Zn<sub>2</sub>SnO<sub>4</sub>(101) [spinel (111)]/GaS(0001) by r2SCAN+rVV10 with HSE06 band edges => valence band offset (Zn<sub>2</sub>SnO<sub>4</sub> relative to GaS) 0.513 eV, conduction band offset (Zn<sub>2</sub>SnO<sub>4</sub> relative to GaS) 1.05 eV
Rh(111) on In2O3(110) (bixbyite structure) by r2SCAN+rVV10 => vertical distance across the interface 1.78 Å